* RbIn4 [I4/mmm], r2SCAN structure: r2SCAN+SOC + Boltzmann transport with a constant mean free path (remark: the same calculation in r2SCAN missed its lab check; a component's sign depends on the scattering that is assumed; so anisotropic that a polycrystal's value can lie far from the mean) low-field Hall coefficient R0 for H ∥ a at T = 295 K 2.69 ×10⁻¹⁰ m³/C, low-field ordinary RH (295 K, H ∥ c) 3.11 ×10⁻¹⁰ m³/C, ordinary ⟨RH⟩ (295 K, B → 0, orientation average) 2.83 ×10⁻¹⁰ m³/C
* gas-phase reaction ZrCl3Br → ZrCl3 + Br: CCSD(T)//PBE0-D3(BJ) (remark: not checked against measurements) bond dissociation enthalpy (BDE) at 298 K 407.3 kJ mol⁻¹
* disordered RuO2 layer on Ru(0001), with 3.8 OH per nm² (a model of ruthenium's native oxide), butanethiol adsorbed, 1.57 nm² cell: r2SCAN+rVV10 (remark: not checked against measurements; one patch of a glass that a learned potential made) adsorption energy for molecular (undissociated) adsorption, negative if favourable -1.75 eV
* substitutional Ru at the Mo site 3.1 Å below the Si-terminated (112) surface of tetragonal MoSi2: rev-vdW-DF2 (remark: this method missed its lab check on pure metals) energy to replace one molybdenum atom with ruthenium using the elemental solids as reservoirs -0.07 eV, solute segregation energy (zero at the corresponding site 5.0 Å deep, negative where this site is more stable) -0.14 eV
* Si3H8* dissociation into SiH3SiH2* + SiH3* on ScSi(010) with a mixed Sc/Si termination (c < a < b): rev-vdW-DF2 (remark: it probably has a faster way to split) d(Si–Si) at the saddle point for the bond being cleaved 3.32 angstrom, absolute value of the transition-state imaginary frequency, frozen slab 53 cm-1, net charge on the adsorbate at the saddle point (Bader partitioning) -1.59 e, ZPE correction to Ea,fwd 0.00 eV
* glassy InGaZnO4, O atom (bonded to 2 In and 2 Zn; 3.90 Å from the defect) at an O vacancy (charge 0; the missing O was bonded to 1 In, 1 Ga and 2 Zn; nearest metals In at 1.7 Å, Ga at 1.7 Å, Zn at 2.4 Å, Zn at 2.8 Å and In at 3.6 Å): HSE06 on r2SCAN geometries (remark: such values missed their lab check; a learned potential made the glass) C_Q(¹⁷O) 2.81 MHz
* c-In2O3, complex formed by an interstitial fluorine atom and nitrogen at the oxygen position, charge -1, spin 1/2, about C1 symmetry, nucleus: F with 4 In at 2.22 to 2.41 Å and 4 O at 2.44 to 2.53 Å, part of the defect, 4.14 Å from the atom with the most spin: PBEsol on HSE06 geometries (remark: a lower, rearranged state exists; in a test radical the isotropic part was over 25% off the all-electron value) Fermi contact hyperfine constant for ¹⁹F -4.08 MHz, b(¹⁹F) in A∥ = a + 2b 0.59 MHz
* O-covered Mo(110) (0.50 ML, threefold sites, 2×1), Si atom (bonded to 4 H) of intact adsorbed SiH4, coverage 0.89 per nm²: RPBE ΔSCF on r2SCAN+rVV10 geometries (remark: its lab check passed, but had no case like this; at best metastable, as a reacted form is lower) Si 2p3/2 core-level binding energy (CLBE, Fermi-level reference, aligned to one measured peak) 100.45 eV
* electron-impact ion-pair formation from gas-phase Ti(SiH3)Cl3 producing TiCl3⁻ and SiH3⁺: r2SCAN-D4//ωB97X-D3(BJ) (remark: not checked against measurements) thermochemical reaction threshold ΔE(0 K) 8.23 eV
* wurtzite GaN with Sc on 20.8% of the cation sites, stress-free, one quasi-random Ga38Sc10N48 cell, uniform polarization reversal through the layered hexagonal structure: DFT (PBEsol) (remark: the same calculation in r2SCAN+rVV10 missed its lab check; real films switch at far lower fields) Ec (intrinsic, max. path slope, forward) 27.0 MV/cm, intrinsic coercive field from the maximum slope of the switching path, backward 27.1 MV/cm
* amorphous indium gallium zinc oxide with an atomic ratio of In:Ga:Zn = 2:1:1, O atom (bonded to 2 In and 1 Ga; 3.32 Å from the defect) at an O vacancy (charge 0; the missing O was bonded to 2 In and 2 Zn; nearest metals Zn at 1.6 Å, Zn at 1.9 Å, In at 2.1 Å, In at 2.5 Å and Ga at 3.4 Å): LAK on r2SCAN geometries (remark: such values missed their lab check; a learned potential made the glass) C_Q(¹⁷O) 4.68 MHz
* 4H-SiC, complex formed by an interstitial hydrogen atom and vanadium at the silicon position, 4H polytype, charge 0, Cs symmetry, local vibrational mode: the highest of 3, mainly a stretch of C-H: RPBE at r2SCAN's lattice (remark: rough, as the stretch pulls hard on its neighbours) harmonic wavenumber ν̃ 2661 cm-1
* EtOH adsorbed on Si(100)-(2×1), with one OH and one H on each dimer, and every OH on the same side of the row, coverage 0.85 per nm², intact: r2SCAN+rVV10 shortest H-bond distance r(H···O), surface-donated 1.64 angstrom, largest change in d(O–H) from the free to the adsorbed molecule 0.016 angstrom
* freestanding anatase (I41/amd) TiO2 (001) slab with 6 cation layers, 2×2 cell, with 6 HF taken up on each face per 57 Å² cell: one-shot HSE06 on r2SCAN+rVV10 orbitals and geometries (remark: not checked against measurements; some molecules are loosely bound and turn easily; sensitive to the arrangement of H) ionisation potential shift relative to the clean slab (measured from the bulk valence band maximum, averaged over the two faces) 0.65 eV
* gaseous Zn(OiPr), name: isopropoxozinc: binary-encounter-Bethe (BEB) theory on Hartree-Fock orbitals with an ωB97M-V threshold (remark: not checked against measurements) ⟨σ_ion v⟩ for Maxwellian electrons at kT_e = 2 eV 3.7e-16 m³/s, ⟨σ_ion v⟩ for Maxwellian electrons at kT_e = 3 eV 2.6e-15 m³/s, ⟨σ_ion v⟩ for Maxwellian electrons at kT_e = 5 eV 1.6e-14 m³/s, ⟨σ_ion v⟩ for Maxwellian electrons at kT_e = 10 eV 8.1e-14 m³/s
* a free-standing (-111) film of 5 cation layers cut from monoclinic (P21/c) HfO2, with 1 × (3 O replaced by 2 N) on each face per 44 Å² cell: r2SCAN on r2SCAN+rVV10 geometries (remark: not checked against measurements) surface energy per unit area (mean of both faces, relative to the crystal and free NH3 and H2O at 0 K) 3.3 J m⁻², relative energy ΔE with the bulk m-phase (P21/c) and isolated NH3 and H2O at 0 K as reference states 897.5 meV per cation, substitution energy relative to the bare film per 3 O replaced with 2 N, with NH3 as reactant and H2O as product (negative if favourable) 5.542 eV, magnitude of the vacuum-level offset between the two faces 0.00 eV